F incorporated on the O sublattice neighboring La incorporated on the Hf sublattice (F_O–La_Hf) in HfO2 (hafnium(IV) oxide) (#29) (charge +1, spin 1/2, on the O site with 3 Hf at a mean 2.10 Å, about C1 symmetry, nucleus: Hf with 7 O at 2.01 to 2.33 Å, 2.09 Å from the atom with the most spin) was studied in r²SCAN on HSE06 geometries (remark: a lower, rearranged state exists; the electron may be partly the host's own), where its ∫(ρ↑ − ρ↓) dV over the atom's Voronoi cell equals -0.010 electrons.

Au incorporated on the Si sublattice (Au_Si) in zinc-blende carborundum (3C polytype, charge -1, spin 1, about C3v symmetry, nucleus: Si with 4 C at 1.83 to 1.89 Å, 3.16 Å from the atom with the most spin, mean of 3 alike) was studied in PBEsol on HSE06 geometries (remark: the ground state is unsure), where its ∫(ρ↑ − ρ↓) dV over the atom's Voronoi cell equals 0.006 electrons.

Within r²SCAN on HSE06 geometries, Ti incorporated on the Zr sublattice neighboring an O interstitial (Ti_Zr–O_i) in monoclinic zirconium(IV) oxide (#14) (charge -1, spin 1/2, about C1 symmetry, nucleus: Ti with 7 O at 1.84 to 2.61 Å, part of the defect, 3.64 Å from the atom with the most spin) (remark: this charge is never the stable one) is found to have a ∫(ρ↑ − ρ↓) dV over the atom's Voronoi cell of -0.001 electrons.

Within DD-PBE0 on HSE06 geometries, substitutional Sn neighboring substitutional Te (Sn_Si–Te_Si) in elemental silicon-I (charge +1, spin 1/2, about C3v symmetry, nucleus: Si with 4 Si at 2.35 to 2.36 Å, 3.62 Å from the atom with the most spin, mean of 6 alike) (remark: probably depends on the cell's size) is found to have a ∫(ρ↑ − ρ↓) dV over the atom's Voronoi cell of 0.010 electrons.

Within r²SCAN on HSE06 geometries, Mg on Hf's site next to interstitial H in HfZrO4 (Pc) (polar orthorhombic phase, Hf and Zr in alternate (001) planes, charge 0, spin 1/2, about C1 symmetry, nucleus: Hf with 7 O at 2.02 to 2.27 Å, 2.27 Å from the atom with the most spin) (remark: this charge is never the stable one) is found to have a ∫(ρ↑ − ρ↓) dV over the atom's Voronoi cell of -0.012 electrons.

Zn incorporated on the Sn sublattice (Zn_Sn) in cassiterite (tin(IV) oxide) (charge -1, spin 1/2, about Cs symmetry, nucleus: Sn with 6 O at 2.06 to 2.07 Å, 3.72 Å from the atom with the most spin) was studied in HSE06, where its ∫(ρ↑ − ρ↓) dV over the atom's Voronoi cell equals 0.000 electrons.

Within r²SCAN on HSE06 geometries, Al incorporated on the Si sublattice neighboring F incorporated on the O sublattice (Al_Si–F_O) in hafnon (hafnium(IV) silicate) (charge -1, spin 1/2, about Cs symmetry, nucleus: O with 1 Si at 1.63 Å and 2 Hf at 2.11 to 2.25 Å, 4.35 Å from the atom with the most spin, mean of 2 alike) (remark: this charge is never the stable one) is found to have a ∫(ρ↑ − ρ↓) dV over the atom's Voronoi cell of 0.001 electrons.